Simulation summary

Co3CuAl4 (P4/mmm) was studied in DFT-r2SCAN, where its calculated band gap equals 0.00 eV.
CuNbO3 (copper niobium oxide) (C2/m) was studied in DD-RSH-CAM with spin-orbit coupling, where its calculated band gap equals 3.11 eV. Experimentally, it has a band gap of 2.0 eV (approximate value).